## MoSc₃N₄ (space group P2/c)
HSE06 results
calculated least direct gap: 1.45 eV
density: 5.49 g/cm³
energy above competing phases: -11 meV/atom